DFT results

LiB (space group P63/mmc), on the lattice of IrB by DFT (r2SCAN) -> lowest zone-center optical phonon frequency (negative if imaginary) -483.9 cm-1
Pb5SnTe6 (space group C2/m), +2.25% biaxial strain in the (100) plane by DFT (PBEsol) -> lowest zone-center optical phonon frequency (negative if imaginary) 15.05 cm-1
Li$_3$AgSi$_2$O$_6$ (space group P2$_1$) by SevenNet-0 (machine-learned potential) -> lowest zone-center optical phonon frequency (negative if imaginary) 45.82 cm-1
ordered Cd$_{0.25}$Zn$_{0.75}$S$_{0.75}$Te$_{0.25}$ (space group P3m1), +1.5% uniaxial strain along [1-100], other dimensions held by Stillinger-Weber (force field) -> lowest zone-center optical phonon frequency (negative if imaginary) 55.52 cm-1
CaAuZn2Si (space group I4mm) by HISS -> lowest zone-center optical phonon frequency (negative if imaginary) 92.82 cm-1
PtAl4Sn (space group P4/mmm) by HSE12s -> lowest zone-center optical phonon frequency (negative if imaginary) 82.17 cm-1
Na2LiRhH6 (space group P-3m1), -0.8% biaxial strain in the (0001) plane by DFT (r2SCAN) -> lowest zone-center optical phonon frequency (negative if imaginary) 137.3 cm-1
ZnAl$_6$SiN$_8$ (space group P$\bar{4}$2m) by DFT (r2SCAN) -> lowest zone-center optical phonon frequency (negative if imaginary) 177.3 cm-1, mean phonon thermal conductivity κ$_{ph}$ at a temperature of 300 K 62.07 W/(m K), in-plane (⊥ c) lattice thermal conductivity at 300 K 65.57 W/(m K), lattice thermal conductivity parallel to c (300 K) 55.08 W/(m K), mean κ$_{lat}$ of the monoisotopic crystal at T = 300 K 64.97 W/(m K)
Ruddlesden-Popper Ba2ZrO4 (space group I4/mmm) by rigid-ion Morse (force field) -> lowest zone-center optical phonon frequency (negative if imaginary) 81.40 cm-1
Ir$_2$Al$_2$Ge (space group P$\bar{3}$m1) by DFT (PBEsol) -> lowest zone-center optical phonon frequency (negative if imaginary) 120.7 cm-1
Hf$_2$NbBi (space group P4/mmm), on the lattice of Hf2NbSb by DFT (r2SCAN) -> lowest zone-center optical phonon frequency (negative if imaginary) 101.9 cm-1
CsNaCd2Sb2 (space group P-3m1) by DFT (PBEsol) -> lowest zone-center optical phonon frequency (negative if imaginary) 45.26 cm-1